First-principles data

Mg3Sc4Al (P4/mmm), (110) face, 12.3 Å film
functional: r2SCAN
N(E) within ~0.2 eV of E_F: 1.129 states/eV per atom

ZrRu2Si2 (I4/mmm), (100) face, 6.1 Å film
functional: MACE-MPA-0 (machine-learned potential)
surface energy: 2.08 J m⁻²

V4MoCr3 (Pmmm), cobalt at the chromium position (Co_Cr) (14-fold site), 1 in 12
functional: r2SCAN
lattice parameter along the a axis: 2.942 angstrom
lattice parameter b: 4.172 angstrom
lattice parameter c: 8.260 angstrom
average distance from the dopant site to its 14 nearest neighbors: 2.714 angstrom
relative change in mean atomic volume: -0.354 %

HfCoAl5 (P4/mmm), neutral cobalt vacancy defect (VCo), 28-atom cell, from the pure elements
functional: r2SCAN
formation energy E_f: 2.22 eV

V3Mo3Al (P-1), (010) face, 11.3 Å film
functional: HSE06
theoretical E_gap: 0.00 eV

K3YB2O6 (Pnnm), phosphorus at the oxygen position (PO) (site 2 of 2), 1 in 24
functional: LDA
net spin magnetization integrated over the cell: 1 μ_B
maximum local spin moment: 0.737 μ_B

W2Mo3S9Se, neutral sulfur vacancy defect (VS) (site 6 of 9) in a sheet, 30-atom cell
functional: optPBE-vdW
theoretical width of the largest electronic gap close to E_F: 1.046 eV
theoretical E_LUMO − E_HOMO: 1.046 eV

RbMnCl2Br (I4/mcm), neutral rubidium vacancy defect (VRb), 40-atom cell
functional: LDA
remark: doubtful: the moment doesn't fit the electron count, so bands are partly filled on this k-mesh
net spin magnetization integrated over the cell: 0.648 μ_B
maximum local spin moment: 4.614 μ_B

Y2InP (R-3m), (11-20) surface, 3.9 Å film
functional: r2SCAN+SOC
workfunction: 3.28 eV

Au8CuGe2 (C2/m), (010) face, 10.6 Å film
functional: HISS
theoretical E_gap: 0.00 eV

TaW3S5Te3 (Pm), neutral tantalum on the tellurium site (TaTe) (site 2 of 3), 24-atom cell
functional: HSE06
N(E) within ~0.4 eV of E_F: 0.122 states/eV per atom

strontium zinc oxide (P3121), (10-10) face, 16.3 Å film
functional: MACE-MPA-0+D3(BJ) (machine-learned potential)
surface energy: 1.22 J m⁻²

lead(IV) oxide (Pnma), silicon at the oxygen position (SiO) (4-fold site), 1 in 16
functional: PBEsol
ΔE_sub: -3.82 eV

CaMgSb2 (Pmmn)
functional: HSE06
remark: doubtful: the k-points may have missed a band edge, or a crossing of bands
theoretical width of the largest electronic gap close to E_F: 0.248 eV
theoretical E_LUMO − E_HOMO: 0.248 eV

L10 AuCu, cadmium at the gold position (CdAu), 1 in 16
functional: optB88-vdW
remark: doubtful: it includes the strain energy of another functional's geometry
ΔE_sub: 0.12 eV

Zr4TiN5 (I4/m), (110) face, 20.1 Å film
functional: r2SCAN
N(E) within ~0.2 eV of E_F: 0.413 states/eV per atom

W3Se2S3Te (Cm)
functional: vdW-DF
remark: doubtful: it includes the strain energy of another functional's geometry
enthalpy of mixing ΔH_mix from the Cm end members W3Se5Te and W3S5Te: -2.779 meV/atom

Hf2Pt2InSb (I-42d)
functional: LDA
theoretical E_g^dir: 0.886 eV

PtNi2 (C2/m), (010) face, 3.7 Å film
functional: PBEsol
magnetization M: 0.64 μB per atom

Ta2Co (I4/mcm), titanium at the tantalum position (TiTa), 1 in 16
functional: r2SCAN
ΔE_sub: 0.06 eV

V2FeNiSn2 (I-42d)
functional: PBEsol
remark: without LO-TO splitting
highest-frequency Γ mode without LO–TO splitting: 291 1/cm

TaW2Mo (Fm-3m)
functional: PBEsol
remark: without LO-TO splitting
highest-frequency Γ mode without LO–TO splitting: 225 1/cm

MgHfZrPd (P4mm), (110) face, 13.8 Å film
functional: PBEsol
N(E) within ~0.2 eV of E_F: 0.801 states/eV per atom

Au2Cu (P-62m), (10-10) surface, 6.5 Å film
functional: r2SCAN+D3(BJ)
workfunction: 5.05 eV

TaRhAl2 (P4/mmm), (110) face, 8.3 Å film
functional: HSE06
remark: doubtful: it includes the strain energy of another functional's geometry
surface energy: 2.17 J m⁻²

YZn2Ga (P63/mmc), (10-10) face, 3.7 Å film
functional: HSE06
N(E) within ~0.2 eV of E_F: 0.599 states/eV per atom

AuAsO4 (I-4), (100) face, 9.0 Å film
functional: r2SCAN
surface energy: 0.46 J m⁻²

V4MnIr5 (P4/mmm), tantalum at the vanadium position (Ta_V) (site 2 of 2), 12.5% Ta
functional: r2SCAN
N(E) within ~0.4 eV of E_F: 0.808 states/eV per atom
spin polarisation in the vicinity of the Fermi level: 11.09 %

Ru2CuAl3 (P4/mmm), neutral aluminum on the copper site (AlCu), 24-atom cell, from the pure elements
functional: SevenNet-0 (machine-learned potential)
formation energy E_f: 0.22 eV

Mg14InSn (P4/mmm), neutral magnesium vacancy defect (VMg) (site 1 of 5), 32-atom cell, from the pure elements
functional: r2SCAN
remark: doubtful
formation energy E_f: 0.77 eV

SrTcO3 (C2/m), (001) face, 12.3 Å film
functional: HISS
remark: doubtful: it includes the strain energy of another functional's geometry
surface energy: 1.09 J m⁻²

TaPtAl (F-43m), neutral aluminum on the platinum site (AlPt), 24-atom cell
functional: PBEsol
remark: doubtful: the moment doesn't fit the electron count, so bands are partly filled on this k-mesh
net spin magnetization integrated over the cell: 0.779 μ_B
maximum local spin moment: 0.100 μ_B